{"compound": "InAs", "space_group": "F-43m", "system": "Frank partial at the edge of an interstitial-type faulted loop, b = 1/3⟨111⟩, line direction ⟨110⟩, stacking fault on (111), lowest-energy core structure found, dislocation dipole array with core separation 22 Å", "method": "r²SCAN", "remark": "not checked against measurements; the cell has little or no gap, so it may not be converged", "minimum In-As bond length at the In core [Å]": 2.57, "length of the most extended indium–arsenic bond at the indium core [Å]": 2.86, "length of the shortest indium-indium bond at the In core [Å]": 2.83, "maximum In–In bond length at the In core [Å]": 2.90}